DFT results

formula  space group  system  theory  remark  hole mass (harmonic mean over directions) [m_e]
InGa5Al2N8  I-4m2  -  DFT (r2SCAN)  -  0.495
YSc2InN4  I4/mmm  uniaxially strained by -2.4% along [110], zero transverse strain  DFT (PBEsol)  doubtful  0.454